A surface Ta atom (bonded to H and 10 Ta, and to C and Si of the adsorbate; 0.2 Å above the adsorbate-free surface's top heavy atom) beside the adsorbed product of the step SiHMe3 → SiMe3* + H* on Ta(110) (clean surface) (coverage 0.81 per nm²) was studied in r²SCAN on r²SCAN+rVV10 geometries (remark: the product may have lower forms), where its ground-state partial charge on Ta from Bader analysis equals 0.17 e and its Bader atomic charge q(Ta) in the core-hole final state, hole charge counted equals -0.55 e.
Within r²SCAN, a Ta atom (bonded to 5 C at 2.14 to 2.33 Å; 2.2 Å from the defect's centre; in the electrode's outer plane) at an O vacancy (2.1 Å into the monoclinic HfO2(001) from the electrode's outer plane) in a stack of TaC(001)/m-HfO2(001)/TaC(001) stack (remark: one small model of the interface; the stack has a lower, rebuilt form; atoms move off their sites) is found to have a Bader partial charge q of tantalum (ground state) of 1.71 e.
Within r²SCAN on r²SCAN+rVV10 geometries, a surface Ta atom (bonded to 4 N, and to C of the adsorbate; 0.7 Å below the adsorbate-free surface's top heavy atom; one of 2 alike) beside reacted CF2 (split into C (on N and Ta) and 2 × F (on Ta)) on bare cubic TaN(100), distorted (coverage 0.65 per nm²) (remark: the thin slab distorts; the surface is metastable, as it has a lower form; other products may be lower) is found to have a ground-state partial charge on Ta from Bader analysis of 1.75 e and a Bader atomic charge q(Ta) in the core-hole final state, hole charge counted of 1.22 e.
Within r²SCAN, an extra Ta atom in amorphous TiB2 (relaxed from the largest voids, mean over sites) (remark: a learned potential made the glass) is found to have a QB(Ta) at the TS of the lowest-Ea hop of 1.16 e, a V_Bader(Ta) at the lowest-barrier saddle point of 14.0 Å³, a μ(Ta) at the saddle point, lowest-barrier hop of 0 μ_B and a nearest-neighbor distance of Ta at the saddle point of the lowest-barrier hop of 2.23 angstrom.